Simulation summary

A neutral Ca vacancy in CaSnBr4 (C2/m) (36-atom cell) was studied in HSE06, where its theoretical largest gap near EF equals 1.759 eV and its theoretical gap between the highest occupied and lowest unoccupied levels equals 1.064 eV.
A neutral Al-on-Ga antisite (site 4 of 5) in Ga5Al2P4Sb3 (Cm) (42-atom cell) was studied in HSE06, where its theoretical largest gap near EF equals 0.274 eV and its theoretical gap between the highest occupied and lowest unoccupied levels equals 0.274 eV.
Within PBEsol, Te substituting for V in alpha-V2O5 (Pmmn) (1 in 8) is found to have a theoretical largest gap near EF of 1.242 eV and a theoretical gap between the highest occupied and lowest unoccupied levels of 0.000 eV. In experiments on undoped V2O5 (Pmmn), the band gap is 2.23 eV.
Within r2SCAN+D3(BJ), the point defect As(S) (next to 6 Mg) in Mg6CdZnS8 (P4/mmm, no. 123) (1 in 16) (remark: doubtful) is found to have a theoretical largest gap near EF of 0.525 eV.
The point defect Hg(Cd) (site 2 of 3) in KLiCd3O4 (Cm, no. 8) (11.1% Hg) was studied in vdW-DF-cx, where its theoretical largest gap near EF equals 0.751 eV and its theoretical gap between the highest occupied and lowest unoccupied levels equals 0.751 eV.
Within HSE06, the point defect V(P)⁰ (site 2 of 5) in Ga5Al3P8 (Pmm2, no. 25) (32-atom cell) (remark: doubtful) is found to have a theoretical largest gap near EF of 0.870 eV, a net spin magnetization integrated over the cell of 0.500 μ_B and a highest spin magnetic moment among all atomic sites of 0.072 μ_B.
Within HSE06, the point defect Te(S) (next to 1 In, 1 Mg and 2 Sc) in MgScInS4 (Imma, no. 74) (1 in 16) is found to have a theoretical largest gap near EF of 1.205 eV and a theoretical gap between the highest occupied and lowest unoccupied levels of 1.205 eV.
Within B1WC, a neutral S interstitial in Hf4ZrS9Se (P3m1) (45-atom cell) is found to have a theoretical largest gap near EF of 1.348 eV and a theoretical gap between the highest occupied and lowest unoccupied levels of 1.348 eV.
The point defect Ag(W) in SrWO4 (C2/c, no. 15) (1 in 4) was studied in r2SCAN+D3(BJ) (remark: doubtful), where its theoretical largest gap near EF equals 2.347 eV.
Mg3Pb4S3Se4 (R3m, no. 160) was studied in AM05, where its theoretical largest gap near EF equals 0.314 eV and its theoretical gap between the highest occupied and lowest unoccupied levels equals 0.314 eV.
Within mBEEF, the point defect As(Sb) (site 4 of 6) in In5Al3Sb8 (Amm2, no. 38) (1 in 16) is found to have a theoretical largest gap near EF of 0.458 eV and a theoretical gap between the highest occupied and lowest unoccupied levels of 0.458 eV.
The point defect As(Se) in BaAl2S2Se2 (Cccm, no. 66) (25% As) was studied in PBEsol, where its theoretical largest gap near EF equals 2.418 eV and its theoretical gap between the highest occupied and lowest unoccupied levels equals 0.000 eV.